compound & symmetry & case & method & remark & result \\
\hline
GeO2 on Ge(001) & - & O atom (bonded to 1 H at 1.01 Å and 2 Ge at 1.89 to 1.98 Å; bonded to the added H; 0.6 Å into the amorphous GeO2 from the interface) at interstitial H (charge +1; 1.0 Å into the amorphous GeO2 from the interface) in a stack & HSE06 ΔSCF & atoms' shifts narrowly missed their lab check; one small model of the interface & core-level O 1s binding-energy shift (relative to the same atom without the defect) 2.35 eV \\
aminated monoclinic HfO2(001), with 3.8 bridging NH2 and 3.8 bridging OH per nm² & - & band of the symmetric N-H stretch of NH2 bonded to two Hf (2 modes per cell) at the reacting site before the step N-H* + MoO2Cl2 → N-MoO2Cl* + HCl, 1.1 nm² cell & rev-vdW-DF2 & not checked against measurements & infrared intensity (per cell, field normal to the surface) 2.7 km/mol \\
the gas-phase protolysis GaF3 + H2O2 → Ga(OOH)F2 + HF & - & - & ωB97M-V//ωB97X-D3(BJ) & - & reaction enthalpy at 298 K 24.8 kJ/mol; Gibbs energy of reaction at 100 °C and 1 bar 27.8 kJ/mol; Gibbs energy of reaction at 200 °C and 1 bar 28.5 kJ/mol; Gibbs energy of reaction at 300 °C and 1 bar 29.1 kJ/mol; Gibbs energy of reaction at 400 °C and 1 bar 29.5 kJ/mol \\
amorphous In-Ga-Zn oxide (In:Ga:Zn = 2:1:3) & - & In atom (bonded to 6 O; to 5 O without the defect; 3.89 Å from the defect) at interstitial H (charge +1; as a hydroxyl; nearest metals Zn at 2.5 Å, Zn at 2.5 Å, Zn at 2.6 Å, In at 2.7 Å and In at 3.2 Å) & LAK on r²SCAN geometries & such values missed their lab check, which had only other elements; a learned potential made the glass; includes a lasting rearrangement of the glass & quadrupole coupling C_Q of ¹¹⁵In 93 MHz \\
the aqueous cleavage of the Hf-O bond of Hf(OSiH3)2(OH)-OSiH3 (a cluster model of a silicate of Hf) by H2O2 (keeping its O-O bond) & - & 3 further explicit waters, etchant at 1 mol/L, a path on which the metal first binds the new group & LC-ωPBE-D3(BJ)/SMD//B3LYP-D4 & this method missed its lab check; the metal has fewer neighbors than in many solids, so may react far more easily than its film; the metal may hold too few waters; ωB97M-V's barriers on metals are below measured ones; forms with a further bridge, which can be much lower, were left out & Gibbs energy barrier at 25 °C (largest rise from the reactants or any minimum reached first) 52.3 kJ/mol; log10 of the Eyring rate per bond in s⁻¹ (25 °C, 1 mol/L of etchant) 3.6 \\
Si & - & substitutional Pt dopant paired with a substitutional Sb dopant, charge 0, spin 1/2, about Cs symmetry, nucleus: Sb with 3 Si at 2.52 to 2.53 Å and 1 Pt at 2.55 Å, part of the defect, 2.55 Å from the atom with the most spin & DD-PBE0 on HSE06 geometries & the isotropic part lacks core polarization & isotropic ¹²¹Sb hyperfine coupling a -62.7 MHz; axial ¹²¹Sb hyperfine coupling b (A∥ = a + 2b) -2.51 MHz \\
ZrSiO4 & I41/amd, #141 & F replacing O paired with N replacing O, charge -1, spin 1/2, about Cs symmetry, nucleus: O with 1 Si at 1.61 Å and 2 Zr at 2.19 to 2.21 Å, 2.21 Å from the atom with the most spin, mean of 2 alike & r²SCAN on HSE06 geometries & this charge is never the stable one; in a test radical the isotropic part was over 25% off the all-electron value & isotropic ¹⁷O hyperfine coupling a 2.09 MHz; axial ¹⁷O hyperfine coupling b (A∥ = a + 2b) -1.08 MHz \\
transition state of the gas-phase protolysis MgCp2 + HCOOH → Mg(HCOO)Cp + CpH & - & singlet reaction channel & ωB97X-D3(BJ) & - & Mg-C distance (breaking bond) 2.38 Å; Mg-C Mayer bond order (breaking bond) 0.71; H-O distance (breaking bond) 1.27 Å; H-O Mayer bond order (breaking bond) 0.42; Mg-O distance (forming bond) 1.94 Å; Mg-O Mayer bond order (forming bond) 0.43 \\
Zn2SnO4 (P4122):Ge_Zn 12.5%, 3.1×10²¹ cm⁻³ & - & r2SCAN cell dimensions of the dopant-free crystal, periodic neutral dopants on 4-coordinate sites with O ligands, local point group 2, spin-orbit effects excluded & TASK on r²SCAN geometries & not checked against measurements; another form is close in energy, and other methods may prefer it & mean energy of the Ge p level in the conduction band (above the valence band edge) 7.19 eV; bottom of the Ge p level in the conduction band (above the valence band edge) 6.71 eV; top of the Ge p level in the conduction band (above the valence band edge) 7.79 eV; filling of the Ge p level in the conduction band 0.0 %; share on Ge of the Ge p level in the conduction band 30 % \\
non-crystalline Hf2Si2O5N2 & - & reaction Si-O + HCl → Si-Cl + H-O of one molecule with one Si-O bond, transition state of the attack on Si with 3 O and 1 N neighbours, at one 1.61 Å bond chosen for a low-lying TS, the departing O joined to 2 Si at 176° to the bond & r²SCAN+rVV10 & a learned potential made the glass; the attacked bond doesn't fully break; a higher saddle may lie on the way & Bader charge of the attacked Si 3.18 e; Bader charge of the leaving O -1.55 e; Bader charge of the molecule's Cl -0.63 e; Bader charge of the transferred H 0.56 e \\
TiN(111) with a complete NH monolayer at the would-be N positions & - & Hf atom (bonded to 4 O, and to 3 N of the surface) of intact adsorbed Hf(OMe)4, adsorption density 1.08 nm⁻² & r²SCAN ΔSCF on r²SCAN+rVV10 geometries & not checked against measurements; an idealized termination; less sure for a transition metal in a compound & core-level Hf 4f7/2 binding-energy shift (relative to Hf bonded to 4 O in gaseous Hf(OMe)4, after adding the adsorbate-free surface's work function) -3.16 eV; initial-state part of the Hf 4f7/2 shift (relative to Hf bonded to 4 O in gaseous Hf(OMe)4, after adding the adsorbate-free surface's work function) -1.19 eV; final-state (screening) part of the Hf 4f7/2 shift (relative to Hf bonded to 4 O in gaseous Hf(OMe)4, after adding the adsorbate-free surface's work function) -1.97 eV \\
rutile GeO2 & - & Au replacing Ge, energetically preferred configuration in each charge state & DFT (r2SCAN) & the supercell may bias an open shell's anisotropy; not checked against measurements & slope of the formation energy with tensile biaxial strain in the (001) plane (charge -1, Fermi level at the valence band top) -187 meV/%; slope of the formation energy with tensile strain under uniaxial stress along [100] (charge -1, Fermi level at the valence band top) -50 meV/% \\